compound, space group, system, method, remark, result, experiment
TiAuAg2, P4/mmm, -, EAM (force field), -, lowest zone-center optical phonon frequency (negative if imaginary) 108.2 1/cm, -
NiPtSi2V2, R3m, -, DFT-PBEsol, -, ΔEf -0.4 eV atom⁻¹, -
Al2BN6Sc3, C2/m, -, DFT-PBEsol, -, crystallographic density Dx 3.771 g/cc; average nearest-neighbor distance 1.822 Å; lattice parameter a 9.765 Å; b 4.396 Å; c-axis length 5.974 Å; lattice parameter β (conventional cell) 103.0 deg, -
InS, R3m, -, DFT (LDA), doubtful: it includes the strain energy of another functional's geometry, ΔEf -0.6 eV atom⁻¹, InS (Pnnm): formation enthalpy -138.1 kJ/mol (298.15 K)
AsH3Mg3, Pm-3m, -, hybrid DFT (HSE06), -, calculated band gap 2.8 eV, -
fcc Cu, -, -, DFT (r2SCAN), -, density of states within about 0.2 eV of the Fermi energy 0.283 states/eV per atom; average band velocity magnitude at EF 11.51 10⁵ m/s; Hill shear modulus 56.95 GPa; Young's modulus (Voigt–Reuss–Hill average) 152.8 GPa; elastic stiffness coefficient c11 198.0 GPa; elastic stiffness coefficient c12 141.9 GPa, "shear modulus 44 GPa (approximate value), Young's modulus 117 GPa (bulk material), C11 168 GPa (fcc, single crystal, 298 K), C12 119.9 GPa (single crystal, 298 K)"
MoNb3Se8, Pmm2, -, rev-vdW-DF2, -, volume per atom 22 Å³/atom, -
O6Pb2TiZr, P4mm, (100) plane strained biaxially by -3%, DFT-PBE, -, hole effective mass mh* harmonically averaged over directions 0.500 m_0, -
TiNiZn2, Fm-3m, -, MACE-MPA-0 (machine-learned potential), -, volume per atom 14 Å³/atom, -
BN2Sc, P3m1, -, PBE0, -, calculated direct band gap 3.881 eV, -
Cd3Cu4O7, Imm2, -, SevenNet-0 (machine-learned potential), -, volume per atom 12 Å³/atom, -
BaHf2O6Pb, P4/mmm, (001) plane strained biaxially by -0.8%, r2SCAN+SOC, -, hole effective mass mh* harmonically averaged over directions 0.555 m_0; energy relative to the unstrained structure 2.258 meV atom⁻¹; mean in-plane normal stress in the tension-positive convention -3.207 GPa, -